SiSn (No. 8) was studied in PBE, where its shortest interatomic distance involving Sn equals 2.725 Å.
ZnSnO3 (Cm) was studied in PBE, where its shortest interatomic distance involving Sn equals 1.936 Å.